{"compound": "MgYIn", "space_group": "P31m", "method": "r2SCAN-L", "density of states within about 0.4 eV of the Fermi energy [states/eV per atom]": 0.317}
{"compound": "AlPdPt2", "space_group": "No. 127", "method": "r2SCAN+SOC", "density of states within about 0.4 eV of the Fermi energy [states/eV per atom]": 0.538}